First-principles data

YMnFeAl2C [Pmmm]
functional: DFT-HSE06
remark: doubtful: the cell and its end members may not have kept one structure
enthalpy of mixing ΔH_mix from the P4/mmm end members YMn2Al2C and YFe2Al2C: -109.3 meV/atom